According to DFT-LDA, a thin film exposing the (001) face of Mo1 Nb2 Ti4 (~12 Å thick ({11-20} of the parent hexagonal lattice)) has a DOS near EF (about ±0.2 eV) of 1.451 states/eV per atom.
At the r²SCAN level, Ga1 Sc2 Zn1 (Fm-3m) shows a DOS near EF (about ±0.2 eV) of 0.611 states/eV per atom and a mean carrier speed at the Fermi energy of 3.501 10⁵ m/s.
At the TM level, As3 Bi1 Pd4(010) (Imm2) (12.0 Å thick layer) shows a DOS near EF (about ±0.2 eV) of 0.545 states/eV per atom.
According to DFT-LDA, a sheet of HgTlF6 (P-1) (1 layer) (remark: doubtful: the average over energy may be far from the value at the Fermi level itself, and can even change the other way) has a DOS near EF (about ±0.2 eV) of 0.574 states/eV per atom.
According to r²SCAN, Ag2 Bi2 Sr1(100) (P4/nmm) (4.7 Å thick layer) has a DOS near EF (about ±0.2 eV) of 0.230 states/eV per atom.
According to GGA-PBEsol, Fe1 Ir2 Rh1(110) (Pmm2) (4.3 Å thick layer) (remark: not the ground state) has a DOS near EF (about ±0.2 eV) of 1.321 states/eV per atom, a spin polarisation near the Fermi level of 3.37 % and a largest single-site spin moment (m_max) of 2.840 μ_B.
According to r²SCAN, Hf1 N3 Nb1 Ti1(11-20) (P3m1) (6.2 Å thick layer) has a DOS near EF (about ±0.2 eV) of 0.453 states/eV per atom.
At the GAM level, C1 Mo2 N2 Ta1(11-20) (P-6m2) (5.8 Å thick layer) shows a DOS near EF (about ±0.2 eV) of 0.595 states/eV per atom.